PBEsol predicts that a sheet of SnSb2Te4 (biaxially strained in plane by -1%) has an ionization potential of 4.70 eV. r²SCAN predicts that a sheet of Sn6MgZnO8 (remark: doubtful) has an ionization potential of 5.01 eV.